Computed values

We ran r2SCAN on chalcopyrite GaAlAs$_2$ (space group I-42d) and found that its volume is 23 Å3/atom.

When Li2PtO3 (space group C2/m) (at 15 GPa) is calculated with r2SCAN+D3(BJ) (remark: without LO-TO splitting), the highest-frequency Γ mode without LO–TO splitting is 665 cm-1.